First-principles data

* clean Ge(111)-2×2 with adatoms, reaction H2S(g) → SH* + H* (dissociative adsorption; SH goes to the Ge adatom and H to the Ge rest atom) at an adatom and the nearest rest atom (bare Ge and bare Ge), 1.66 nm² cell: rev-vdW-DF2//r²SCAN+rVV10 (remark: r2SCAN+rVV10 missed its lab check on barriers) activation energy with respect to the adsorbed reactant 0.25 eV, transition state energy with respect to the isolated reactants -0.03 eV, reverse barrier 0.81 eV, effective energy barrier (largest climb from any state to any later state on the path) 0.25 eV
* α-cristobalite SiO2(101) slab terminated by 4.9 single Si–OH groups per nm² of surface, etch step (*O)SiF3 + H2O(g) + H2O(g) → *OH + H2O(g) + SiF3(OH)(g) (H2O breaking the last Si-O back bond, with a second H2O as the proton's relay; once the site has reacted with 2 HF), simulation box with 1.63 nm² in-plane area: RPBE//r²SCAN+rVV10 (remark: r2SCAN+rVV10 missed its lab check on barriers; a higher saddle may lie on the way; the saddle covers only a later part of the step) reaction barrier measured from the adsorbed initial state 1.24 eV, barrier height relative to the separated reactants 0.85 eV, maximum energy increase from any state to any later state along the reaction path, counting desorption 1.24 eV